crystal, case, theory, remark, ¹⁷O C_Q [MHz]
a-InGaZnO4 at a low density of 5.53 g/cm³, "O atom (bonded to 2 In, 1 Ga and 1 Zn at 1.86 to 2.22 Å), defect-free, melt-quenched sample 3", LAK on r2SCAN geometries, such values missed their lab check; a learned potential made the glass, -3.21